DFT results

According to r2SCAN+U, EuCr2O4 (P21/m) has a maximum local magnetic moment of 6.61 μ_B, a μ_0M_s of 0.00 T and an energy gain of the FM state over the most stable alternative spin configuration of -37 meV per magnetic atom.
At the r2SCAN meta-GGA level, monoclinic V2BaO4 (P2_1/m) shows a maximum local magnetic moment of 1.43 μ_B, a μ_0M_s of 0.00 T and an energy gain of the FM state over the most stable alternative spin configuration of -36 meV per magnetic atom.
At the r2SCAN+U level, triclinic BiNiO5As (P-1) shows a maximum local magnetic moment of 1.71 μ_B, a μ_0M_s of 0.00 T and an energy gain of the FM state over the most stable alternative spin configuration of -2 meV per magnetic atom.
According to r2SCAN meta-GGA, tetragonal PdGd2Se4 (I-42d) has a maximum local magnetic moment of 6.98 μ_B, a μ_0M_s of 0.00 T and an energy gain of the FM state over the most stable alternative spin configuration of -2 meV per magnetic atom.
According to r2SCAN meta-GGA, orthorhombic Co3MnCa2Si4 (C222) has a maximum local magnetic moment of 2.93 μ_B, a μ_0M_s of 0.00 T, a magnitude of the spin polarization at the Fermi level of 0.0 % and an energy gain of the FM state over the most stable alternative spin configuration of -24 meV per magnetic atom.
According to r2SCAN+U, tetragonal CoRb3Cl5 (I4/mcm) (remark: the magnetic order is undecided) has a maximum local magnetic moment of 2.58 μ_B, a μ_0M_s of 0.13 T and an energy gain of the FM state over the most stable alternative spin configuration of 0.0 meV per magnetic atom.
According to HSE06+D3, monoclinic CrSc2MnN4 (C2) has a maximum local magnetic moment of 3.41 μ_B and a μ_0M_s of 0.00 T.
At the r2SCAN meta-GGA level, spinel Ni3O4 shows a maximum local magnetic moment of 1.70 μ_B, a μ_0M_s of 0.00 T, a magnitude of the spin polarization at the Fermi level of 100 % and an energy gain of the FM state over the most stable alternative spin configuration of -278.9 meV per magnetic atom.
According to r2SCAN meta-GGA, orthorhombic V2AcCaO6 (Imm2) has a maximum local magnetic moment of 1.10 μ_B, a μ_0M_s of 0.00 T, a magnitude of the spin polarization at the Fermi level of 0.0 % and an energy gain of the FM state over the most stable alternative spin configuration of -34 meV per magnetic atom.
At the r2SCAN+U+rVV10 level, orthorhombic CoCs2O3 (Cmcm) shows a maximum local magnetic moment of 2.84 μ_B, a μ_0M_s of 0.00 T and an energy gain of the FM state over the most stable alternative spin configuration of -302 meV per magnetic atom.
According to r2SCAN meta-GGA, monoclinic Ti2NiS4 (Pm) has a maximum local magnetic moment of 1.21 μ_B, a μ_0M_s of 0.00 T, a magnitude of the spin polarization at the Fermi level of 0.0 % and an energy gain of the FM state over the most stable alternative spin configuration of -4.1 meV per magnetic atom.
At the r2SCAN+U level, monoclinic Mn5BaO6 (C2) shows a maximum local magnetic moment of 4.01 μ_B, a μ_0M_s of 0.00 T and an energy gain of the FM state over the most stable alternative spin configuration of -134 meV per magnetic atom.
At the r2SCAN meta-GGA level, trigonal Eu2HIF2 (P-3m1) shows a maximum local magnetic moment of 6.75 μ_B, a μ_0M_s of 1.36 T and an energy gain of the FM state over the most stable alternative spin configuration of 1 meV per magnetic atom.
According to r2SCAN+rVV10, α-AgF2 (Pbca) has a maximum local magnetic moment of 0.48 μ_B, a μ_0M_s of 0.00 T and an energy gain of the FM state over the most stable alternative spin configuration of -46 meV per magnetic atom. When AgF2 (Pbca) is measured, the ordered moment is 0.66 μB (orthorhombic, for Ag, 4.2 K).
At the r2SCAN+U level, monoclinic TcTiO4 (P2/c) shows a maximum local magnetic moment of 1.63 μ_B, a μ_0M_s of 0.00 T and an energy gain of the FM state over the most stable alternative spin configuration of -57 meV per magnetic atom.
At the r2SCAN meta-GGA level, CsCuNpSe2S (Cmcm) shows a maximum local magnetic moment of 3.03 μ_B, a μ_0M_s of 0.21 T and an energy gain of the FM state over the most stable alternative spin configuration of 0.0 meV per magnetic atom.
At the r2SCAN+U level, triclinic MnVO7P (P1) shows a maximum local magnetic moment of 2.53 μ_B, a μ_0M_s of 0.00 T and an energy gain of the FM state over the most stable alternative spin configuration of -4 meV per magnetic atom.
According to r2SCAN meta-GGA, orthorhombic Co2LiBS4 (Pmn2_1) has a maximum local magnetic moment of 2.22 μ_B, a μ_0M_s of 0.00 T and an energy gain of the FM state over the most stable alternative spin configuration of -115 meV per magnetic atom.
According to r2SCAN+U+rVV10, hexagonal CrCl3 (P6_3/mcm) has a maximum local magnetic moment of 2.69 μ_B, a μ_0M_s of 0.00 T and an energy gain of the FM state over the most stable alternative spin configuration of -51 meV per magnetic atom. In the lab, CrCl3 (BiI3 type, R-3) shows a saturation magnetisation of 0.39 T. In the lab, CrCl3 (hexagonal) shows an ordered moment of 2.7 μB (for Cr, neutron diffraction).
According to r2SCAN+rVV10, Rb2MgNiCl6 (P-3m1) has a maximum local magnetic moment of 1.56 μ_B, a μ_0M_s of 0.00 T and an energy gain of the FM state over the most stable alternative spin configuration of -103 meV per magnetic atom.
According to r2SCAN+U, hexagonal V2BaF6 (P6_3/mmc) has a maximum local magnetic moment of 2.14 μ_B, a μ_0M_s of 0.00 T and an energy gain of the FM state over the most stable alternative spin configuration of -178.9 meV per magnetic atom.
At the DFT (PBE) level, cubic ZnCoY2 (Fm-3m) shows a maximum local magnetic moment of 1.00 μ_B, a μ_0M_s of 0.08 T, a magnitude of the spin polarization at the Fermi level of 10 % and an energy gain of the FM state over the most stable alternative spin configuration of 18 meV per magnetic atom.
According to r2SCAN meta-GGA, Co4Cr16O39 (Pmm2) (remark: the magnetic order is undecided) has a maximum local magnetic moment of 1.89 μ_B, a μ_0M_s of 0.54 T, a magnitude of the spin polarization at the Fermi level of 100 % and an energy gain of the FM state over the most stable alternative spin configuration of -22 meV per magnetic atom.
According to DFT (PBE), orthorhombic Fe2PO4F3 (Ima2) has a maximum local magnetic moment of 3.66 μ_B, a μ_0M_s of 0.00 T and an energy gain of the FM state over the most stable alternative spin configuration of -117.8 meV per magnetic atom.